crystal  space group  system  theory  remark  result
CoPt$_{2}$(110)  I4$_{1}$/amd  8.0 Å thick layer  DFT (PBEsol)  -  DOS within ~0.2 eV of E$_{F}$ 1.296 states/eV per atom; DOS spin polarization near E$_{F}$ -48.03 %; largest atomic spin magnetic moment 2.122 Bohr magnetons
Mn4RhCo3  I4/mmm  neutral Co-on-Rh antisite, 32-atom cell, from the pure elements  r2SCAN+rVV10  -  defect formation energy 0.43 eV
ScMnAl  Imma  neutral Sc-on-Al antisite, 36 atoms/cell  DFT (PBEsol)  doubtful  DOS within ~0.4 eV of E$_{F}$ 1.053 states/eV per atom; DOS spin polarization near E$_{F}$ 1.21 %; net spin magnetization integrated over the cell 0.124 Bohr magnetons; largest atomic spin magnetic moment 1.381 Bohr magnetons
Mn$_{2}$SSe$_{2}$  R-3m  2D sheet, thickness 1 layer  HSEsol  -  calculated band gap 0.00 eV
TiMo$_{2}$  I4/mmm  Hf replacing Ti, 1/9 substitution  N12  -  DOS within ~0.4 eV of E$_{F}$ 0.892 states/eV per atom
Pd5Ni2  I4/mmm  (100) surface, 5.4 Å film  MEAM (force field)  -  surface energy γ 1.69 J m-2
CaV$_{2}$O$_{5}$  P2$_{1}$/m  -  GW (G₀W₀@r2SCAN)  doubtful  calculated maximum gap around the Fermi energy 2.666 eV
TiRuRhZn  -  (110) film, about 9 Å thick, with Ir for the outermost Rh  optPBE-vdW  -  work function φ 4.88 eV
TaNbNi  Fmmm  neutral Ta vacancy defect, 36 atoms/cell  PBEsol+DMFT  -  largest persistent d-electron local moment in the paramagnet 0.135 Bohr magnetons; maximum short-time (τ = 0) d-shell moment 1.759 Bohr magnetons
SrY$_{2}$Al$_{9}$  R-3m  neutral Sr vacancy defect, 48-atom cell, chemical potentials of the pure elements  DFT (r2SCAN)  -  defect formation energy 1.84 eV
TaWMo$_{2}$P$_{4}$  P3m1  -  DFT (r2SCAN)  -  cell parameter a 3.254 Å; unit cell dimension c 12.88 Å
thallous chloride(001)  Fm-3m  12.7 Å thick layer  DFT (PBEsol)  -  CBM depth below vacuum 2.66 eV
LaCu2BiO2Te2  P4mm  Mg substituting for Bi, 1 in 4  hybrid DFT (HSE06)  doubtful: it includes the strain energy of another functional's geometry  substitution energy -2.31 eV
TiAgAl$_{2}$(100)  I-4m2  7.8 Å thick layer  PBEsol+SOC  -  work function φ 4.32 eV
CaNi4Ge6  I-42m  -  MACE-MPA-0 (machine-learned potential)  -  ΔE$_{f}$ -0.32 eV per atom
LaY$_{2}$Ni$_{2}$Au$_{2}$  P-1  -  DFT (PBEsol)  -  cell volume per atom 21.2 Å3/atom
Y$_{2}$AuP$_{2}$O  C2/m  Cl replacing O, 1/6 substitution  hybrid DFT (HSE06)  -  substitution energy 3.52 eV
Bi$_{2}$STeCl$_{2}$  P3m1  -  PET-OMat-S+D3(BJ) (machine-learned potential)  -  ΔE$_{f}$ -0.75 eV per atom
TaNb$_{2}$MoS$_{8}$  P-6m2  -  rVV10  -  cell parameter a 3.333 Å; unit cell dimension c 24.66 Å
NaY$_{2}$AgSe$_{4}$  P2/m  neutral Na vacancy defect, 32 atoms/cell  hybrid DFT (HSE06)  -  calculated maximum gap around the Fermi energy 2.540 eV; calculated HOMO-LUMO energy gap ΔE$_{HL}$ 0.000 eV
Be2Sn2P2BiSb  P1  -  TPSS  doubtful: the gap is so narrow that the bands may be crossed or inverted  calculated band gap 0.07 eV
Sr$_{3}$Au$_{2}$Sn$_{2}$(001)  C2/m  22.7 Å thick layer  optPBE-vdW  -  work function φ 3.47 eV
dicalcium cuprate  Immm  -  hybrid DFT (HSE06)  -  DOS within ~0.4 eV of E$_{F}$ 0.099 states/eV per atom
Ag$_{5}$In$_{2}$Sn$_{2}$(001)  P-1  11.2 Å thick layer  hybrid DFT (HSE06)  doubtful: it includes the strain energy of another functional's geometry  surface energy γ 0.63 J m-2